Simulation summary

Crystal	Symmetry	System	Theory	Remark	Result
a-InZnO (In:Zn = 2:1)	-	O atom (bonded to 3 In and 1 Zn; 2.90 Å from the defect) at interstitial H (charge -1; as H on metal; nearest metals In at 1.9 Å, In at 2.0 Å, In at 2.2 Å, In at 3.0 Å and Zn at 3.3 Å)	r²SCAN	not checked against measurements; a learned potential made the glass; usually not the lowest form at this charge; includes a lasting rearrangement of the glass; without the cell's charged background, about 0.2 eV higher per unit of positive charge; with the core hole its sign may differ	initial-state O 1s core-level shift (CLS) from the mean O binding energy in the defect-free film 0.47 eV; initial-state ΔBE(O 1s) vs. the same atom without the defect 0.12 eV
superlattice of alternating (001) layers of perovskite SrTiO3 and CaTiO3	-	3 and 1 cation planes in turn, stress-free, space group Pmc21, pseudocubic axes a ≤ b, single domain at 0 K and fixed strain	r²SCAN+rVV10 with PBEsol's Born charges and ε∞	this method missed its lab check; the cell is polar, so this may be a frozen ferroelectric's response; omits the quantum motion that keeps real SrTiO3 non-polar	effective dielectric permittivity across the layers for a field swing of ±1 MV/cm 191; field-induced out-of-plane polarization at 1 MV/cm 16.85 μC/cm²; stored energy density ∫E dP from 0 to 1 MV/cm normal to the layers 6.14 J/cm³
diffusion of the Mo self-interstitial along the coincidence interface of tetragonal MoSi2(110) with bcc Ta(110)	-	3:7 coincidence cell, rotation angle 24.7°, Ta strained by 1.4% and -3.1%	GGA-PBEsol	the same calculation in r2SCAN missed its lab check; an idealized interface; metastable, as the host can rebuild around the defect; the defect's lowest form includes an antisite, and might come apart	E_seg relative to the same defect in bulk MoSi2 (negative = bound) -3.38 eV
β-ZrF4(-111)	-	ligand transfer F* + Ga(NMe2)3 → NMe2* + GaF(NMe2)2, which hands NMe2 to a top Zr atom (originally bonded to 6 F), 1.80 nm² cell	HSE06-D3(BJ)//r²SCAN+rVV10	r2SCAN+rVV10 missed its lab check on barriers; a higher saddle may lie on the way; a lower path may exist	activation barrier relative to the adsorbed state 0.88 eV; ETS − E_separated reactants -0.61 eV; backward barrier from the adsorbed product state 0.30 eV
ordered In0.5Al0.5P	No. 115	lithium incorporated on the aluminum sublattice (LiAl), atoms exchanged with reservoirs of the pure elements	r²SCAN with HSE06 band edges	not checked against measurements	defect formation energy E^f for a mid-gap Fermi level 1.47 eV; energetically most favorable charge state, Fermi level halfway between VBM and CBM -2 e
zinc blende AlP	-	boron at an interstitial site (B_i), 1×10²⁰ cm⁻³ of defects in the +1 charge state, neglecting phonon-carrier scattering	HSE06 (partly with r²SCAN force constants) + T-matrix and Boltzmann transport	the same calculation in r2SCAN missed its lab check on dopants that give free carriers; the defect's scattering is probably a little low; from a small supercell, whose images affect the defect strongly	average rate of phonon scattering by defects at 1 THz 0.29 ns⁻¹; average rate of phonon scattering by defects at 1.5 THz 2.2 ns⁻¹; average rate of phonon scattering by defects at 2 THz 14 ns⁻¹; average rate of phonon scattering by defects at 3 THz 200 ns⁻¹; average rate of phonon scattering by defects at 4 THz 94 ns⁻¹; average rate of phonon scattering by defects at 6 THz 76 ns⁻¹
CH2N(CH2)CH2CH2N(ads) → CH2N(CH)CH2CH2N(ads) + H(ads) on CoSi2(110) with mixed Co/Si termination	-	-	harmonic transition-state theory on r²SCAN+rVV10//rev-vdW-DF2	the same calculation in rev-vdW-DF2 missed its lab check on barriers	log10 of the rate constant of the forward reaction in s⁻¹ at 200 °C 8.9; log10 of the rate constant of the forward reaction in s⁻¹ at 300 °C 9.7; log10 of the rate constant of the forward reaction in s⁻¹ at 400 °C 10.3; lg(k_rev/s⁻¹) at 300 °C, site-normalised, unit coverages 8.8
lone cadmium atom on a free-standing one-layer 1T-HfSe2 membrane with one missing Se atom in the top face	-	-	r²SCAN+rVV10	this method missed its lab check	binding energy at the most stable site, relative to the free atom (positive = bound) 1.32 eV; transition-state energy for penetration relative to the free atom 1.53 eV; energy at the most stable site relative to bulk Cd 0.01 eV; energy relative to bulk Cd at the transition state for passing through 2.86 eV; energy at the most stable site relative to an adatom on the pristine sheet -1.06 eV; ETS for penetration vs. adatom on the pristine sheet 1.79 eV
bare TiN(100)	-	Zr atom (in C6H18N3Zr; bonded to 3 N, and to N of the surface) of the adsorbed product of the step Zr(NMe2)4 → Zr(NMe2)3* + NMe2*, coverage 0.86 per nm²	r²SCAN on r²SCAN+rVV10 geometries	the program warned about the relaxation's electronic state; the product may have lower forms	ground-state q_Bader(Zr) 2.08 e; Bader charge of Zr with the core hole (hole charge included) 1.73 e; core-hole-induced increase in the adsorbate's Bader electron count (overestimates CT) 1.19
reactant complex of the gas-phase abstraction Rh(acac)(cod) + CH3 → Rh(cyclo[CH2CH2CHCHCH2CHCHCH])(acac) + CH4	-	doublet; acac: acetylacetonate, cod: 1,5-cyclooctadiene	ωB97X-D3(BJ)	-	C–H distance (bond broken in the reaction) 1.10 Å; carbon-hydrogen bond order from Mayer analysis for the bond that the reaction breaks 0.93; carbon–hydrogen distance for the bond that the reaction forms 2.87 Å; Mayer bond order of the C–H bond formed in the reaction 0.00
amorphous In-Ga-Zn-O (In:Ga:Zn = 1:2:1)	-	Zn atom (bonded to 4 O; 3.35 Å from the defect) at interstitial H (charge -1; as H on metal; nearest metals Ga at 1.6 Å, Ga at 2.7 Å, Ga at 2.9 Å, Zn at 3.2 Å and Zn at 3.4 Å)	LAK on r²SCAN geometries	such values missed their lab check; a learned potential made the glass; usually not the lowest form at this charge	C_Q(⁶⁷Zn) 28.7 MHz
c-BN:Ge (F-43m) with Ge_N on 6.25% of N sites, 5.3×10²¹ cm⁻³	-	ordered neutral dopants, r2SCAN lattice parameters of the pristine host, site symmetry -43m, spin-orbit coupling neglected	r²SCAN	not checked against measurements; another form is close in energy, and other methods may prefer it; its carriers are neither clearly free nor bound; the valence band edge is ill-defined	ΔE_VBM (doped − undoped, lowest sublevel, maj. spin) -0.769 eV; weight of the valence band maximum (VBM) state in its lowest split level, majority spin 59 %; ΔE_VBM (doped − undoped, 2nd-lowest sublevel, maj. spin) 2.047 eV; spectral weight of the next-to-lowest majority-spin level formed by the splitting of the top of the valence band 34 %
Si3Ge (P-4m2) with Ga on 0.694% of the Si sites (2.5×10²⁰ cm⁻³)	-	ordered alloy, periodic array of neutral dopants, site beside 2 Si and 2 Ge, at the undoped r2SCAN lattice, site symmetry mm2, no spin-orbit coupling	TASK on r²SCAN geometries	not checked against measurements; another form is close in energy, and other methods may prefer it	hole Fermi energy Ev − EF of the undoped host at equal hole density in the rigid-band approximation 0.164 eV; DOS at the Fermi level in the rigid-band approximation (undoped host, same hole density) 2.6e+21 per eV per cm³
Ge(100)-(2×1), with one SH and one H on each dimer, and every SH on the same side of the row	-	reaction S-H* + InMe3 → S-InMe2* + CH4 (first ligand exchange), 1.28 nm² cell	rev-vdW-DF2//r²SCAN+rVV10	r2SCAN+rVV10 missed its lab check on barriers	activation barrier relative to the adsorbed state 0.59 eV; ETS − E(separated reactants) -0.03 eV; backward barrier from the adsorbed products 2.13 eV; max(Ej − Ei) over all states i and later states j of the reaction path, including the desorbed state 0.59 eV
an extra Rh atom in borophosphosilicate glass with three B and two P to 14 Si	-	charge +1, mean over cells	r²SCAN	the glass is a bond-switching model	Bader charge of Rh at the transition state of migration 0.78 e; total magnetic moment at the transition state of migration 2 μB; first-neighbor distance of Rh at the saddle point for migration 2.32 Å; transition-state strain energy of the glass matrix for migration 0.55 eV
hexacoordinate site on the (01-12) face of GaF3	-	reaction Ga(acac)* + F* + Hacac(g) → Ga(acac)2* + HF(g) at a top Ga atom (originally bonded to 6 F), 2.01 nm² surface cell	r²SCAN+rVV10	not checked against measurements; a state may be metastable	ligand uptake energy (negative = exothermic) -0.46 eV